Crystal  Symmetry  System  Method  Remark  Substitution energy E_sub [eV]
Al1 Ga1 N1 P1  No. 160  Si incorporated on the Al sublattice (Si_Al), 1 in 7  DFT (PBEsol)  -  1.97
rhombohedral BiFeO3  R3c  Cd substituting for Fe, 1 in 6  DFT (PBE)  -  1.49
HfC  I4/mmm  F substituting for C, under +1% of biaxial strain in the (001) plane, 1 in 16  SevenNet-0 (machine-learned potential)  -  -2.78
Pt3Cd  Pm-3m  Pb substituting for Cd, 1 in 8  optB88-vdW  doubtful: it includes the strain energy of another functional's geometry  0.93